DFT results

Calculations on Au substituting for Ge in orthorhombic Cu2GeSe3 (Imm2) (1 in 5) with r²SCAN yield a substitution energy of 0.85 eV.
With GGA-PBEsol, we obtain for an yttrium dopant on a scandium site (next to 4 Ga, 3 Pd and 1 Rh) in Sc4RhPdGa2 (R-3m) (sublattice concentration 1/16) a D(E) averaged from about 0.4 eV below to about 0.4 eV above EF of 0.648 states/eV per atom.
Calculations on a neutral scandium-site vacancy in MgSc2ZrO (P4/mmm) (40-site supercell, all Δμ = 0 relative to the elemental phases) with r2SCAN+SOC yield a formation energy E_f of 1.78 eV.
With r²SCAN, we obtain for the (010) surface of Ba2ThAg2Se5 (C2/m) (4.3 Å film) a surface energy of 0.54 J/m^2.
With r²SCAN, we obtain for HfZrSe3 (R-3) an atomic volume of 23.5 Å³/atom.
With PBEsol+DMFT, we obtain for a neutral cobalt-site vacancy in Hf2Co2Pt2ZnAl (P-4m2) (cell size N_atoms = 32) a largest persistent d-electron local moment in the paramagnet of 0.929 μB and a highest instantaneous on-site magnetic moment of the d electrons of 1.567 μB.
Calculations on CsRbTe3 (Cmc21) with PET-OMat-S (machine-learned potential) yield an isotropic shear modulus μ (Hill approximation) of 5.45 GPa, a polycrystalline Young's modulus (Hill) of 13.95 GPa, a Poisson's ratio νH in the Hill approximation of 0.281, a longitudinal wave velocity of the polycrystalline aggregate of 2.027 km/s, a S-wave velocity of the polycrystalline material of 1.119 km/s and an elastic Debye temperature θD of 103.7 K.
With HSE, we obtain for a platinum dopant on a palladium site (next to 4 Ag, 2 Nb and 6 Pd) in NbPd5Ag2 (I4/mmm) (sublattice concentration 1/20) a D(E) averaged from about 0.4 eV below to about 0.4 eV above EF of 0.336 states/eV per atom.
With r²SCAN, we obtain for a copper dopant on a nickel site in Ra2IrNiO6 (Fm-3m) (sublattice concentration 1/4) (remark: doubtful: the cell's symmetry or starting geometry may have kept it from a lower structure) an average distance from the dopant site to its 6 nearest neighbors of 2.132 Å.
With r²SCAN, we obtain for neutral antisite indium on the palladium sublattice (next to 3 Hf, 3 In, 4 Pd and 1 Zr) in HfZrPd4In2 (P-6m2) (cell size N_atoms = 32) a D(E) averaged from about 0.4 eV below to about 0.4 eV above EF of 0.500 states/eV per atom.
Calculations on the (100) surface of Ag2SiS3 (Cmc21) (11.4 Å film) with r²SCAN yield a surface energy of 0.16 J/m^2.
With r2SCAN+D4, we obtain for a neutral mercury-site vacancy in HgS (mercury sulfide) (P42/mnm) (supercell size: 32 atoms, chemical potential limit: Hg-rich) (remark: doubtful: it includes the strain energy of another functional's geometry) a formation energy E_f of 2.66 eV.
With HSEsol, we obtain for a (100)-oriented surface of InGa2P2Sb (Imm2) (8.1 Å slab) a theoretical direct band gap of 1.426 eV.
Calculations on a thin film exposing the (110) face of Ta4Nb4Mo (thickness ≈ 14 Å, indices referred to the ordered cell, Ti substituted for the outermost Nb) with GGA-PBEsol yield a D(E) averaged from about 0.2 eV below to about 0.2 eV above EF of 1.467 states/eV per atom, a near-EF spin polarization of 4.46 % and a highest spin magnetic moment among all atomic sites of 0.660 μB.
With r²SCAN, we obtain for a (010)-oriented surface of Lu2S2Te (Immm) (13.1 Å slab) an ionization energy of 5.65 eV.
With HISS, we obtain for a titanium dopant on an iron site in LiLa2FeO6 (R-3) (sublattice concentration 1/4) (remark: not the ground state; doubtful) a net spin magnetic moment per cell of 10 μB.
With HSE06+D3, we obtain for HgTeCl (P-1) a theoretical direct band gap of 1.641 eV.
With r²SCAN, we obtain for a (100)-oriented surface of Sr2HfS4 (Pbam) (7.3 Å slab) a surface energy of 0.91 J/m^2.
With GGA-PBEsol, we obtain for Nb2MoGa2 (P4/mbm) a D(E) averaged from about 0.4 eV below to about 0.4 eV above EF of 0.443 states/eV per atom.
With HSE, we obtain for a (001)-oriented surface of Sr2NF (strontium nitride fluoride) (Fd-3m) (13.2 Å slab) an avg. NN distance rNN of 2.558 Å, a separation of the film's two opposite outermost atomic planes of 10.73 Å and a shortest interatomic distance d_min of 2.468 Å.
Calculations on Ir2Ga (P2/m) with AM05 yield a D(E) averaged from about 0.4 eV below to about 0.4 eV above EF of 0.588 states/eV per atom.
Calculations on a neutral palladium-site vacancy (12-fold site) in CaYPd5Si2 (P4/mmm) (36-site supercell, all Δμ = 0 relative to the elemental phases) with GGA-PBEsol yield a formation energy E_f of 1.84 eV.
Calculations on a germanium dopant on a carbon site (site 1 of 2) in Ta5Nb5C2N3 (P3m1) (x_Ge = 25%) with r²SCAN yield a D(E) averaged from about 0.4 eV below to about 0.4 eV above EF of 0.436 states/eV per atom.
With r²SCAN, we obtain for a (100)-oriented surface of Zr2CSi (Pmn21) (6.4 Å slab) (remark: doubtful: it includes the strain energy of another functional's geometry) a surface energy of 1.64 J/m^2.